First-principles data

(100)-oriented dinickel germanide surface in Pnma by r2SCAN meta-GGA → r2SCAN molecular adsorption energy of H<sub>2</sub>O -0.63 eV
Zr2NiSi4SbTe in Cmmm, (010) surface by r2SCAN meta-GGA → r2SCAN molecular adsorption energy of H<sub>2</sub>O -0.16 eV
(001)-oriented NdBi<sub>11</sub>SbOSe<sub>7</sub> surface in Cm by r2SCAN meta-GGA → r2SCAN molecular adsorption energy of H<sub>2</sub>O -0.94 eV
(0001)-oriented Pb<sub>4</sub>Zr<sub>9</sub>N<sub>6</sub> surface in R-3m by r2SCAN meta-GGA → r2SCAN molecular adsorption energy of H<sub>2</sub>O -0.10 eV
Sr4Sn2RuO10 in P21/c, (100) surface by r2SCAN meta-GGA → r2SCAN molecular adsorption energy of H<sub>2</sub>O -1.06 eV
CoNi3Si8 in Pm-3m, (111) surface by r2SCAN meta-GGA → r2SCAN molecular adsorption energy of H<sub>2</sub>O -0.27 eV
(001)-oriented Ba<sub>3</sub>Sn<sub>2</sub>RuO<sub>9</sub> surface in P4/mmm by r2SCAN meta-GGA → r2SCAN molecular adsorption energy of H<sub>2</sub>O -0.85 eV
(100)-oriented PbLa<sub>3</sub>Sb<sub>4</sub>Se<sub>4</sub>S<sub>8</sub> surface in P1 by r2SCAN meta-GGA → r2SCAN molecular adsorption energy of H<sub>2</sub>O -0.86 eV
Li6Nb7O14 in P63/m, (0001) surface by r2SCAN meta-GGA → r2SCAN molecular adsorption energy of H<sub>2</sub>O -0.91 eV
(0001)-oriented Hf<sub>9</sub>Si<sub>8</sub>N<sub>16</sub> surface in P-62m by r2SCAN meta-GGA → r2SCAN molecular adsorption energy of H<sub>2</sub>O -0.15 eV
(011)-oriented Ir<sub>4</sub>GaGe<sub>3</sub> surface in Pm by r2SCAN meta-GGA → r2SCAN molecular adsorption energy of H<sub>2</sub>O -0.61 eV
(010)-oriented CoNi<sub>9</sub> surface in Cmcm by r2SCAN meta-GGA → r2SCAN molecular adsorption energy of H<sub>2</sub>O -0.54 eV
(001)-oriented Nb<sub>3</sub>Co<sub>2</sub>Au<sub>3</sub> surface in P4mm by r2SCAN meta-GGA → r2SCAN molecular adsorption energy of H<sub>2</sub>O -0.27 eV
Ti2HgC in P-3m1, (0001) surface by r2SCAN meta-GGA → r2SCAN molecular adsorption energy of H<sub>2</sub>O -0.25 eV
Co2Ni2Pt5 in I4/mmm, (001) surface by r2SCAN meta-GGA → r2SCAN molecular adsorption energy of H<sub>2</sub>O -0.28 eV
(001)-oriented Ge<sub>34</sub>Sb<sub>5</sub> surface in P-1 by r2SCAN meta-GGA → r2SCAN molecular adsorption energy of H<sub>2</sub>O -0.67 eV